DFT results

PBEsol run on Ni2AuIn4 (space group R-3m) (remark: without LO-TO splitting) finished: top zone-centre optical mode = 192 cm^-1
MACE-MPA-0 (machine-learned potential) run on cesium lithium cadmium oxide (CsLiCd₃O₄) (space group Cm, No. 8) (remark: without LO-TO splitting) finished: top zone-centre optical mode = 468 cm^-1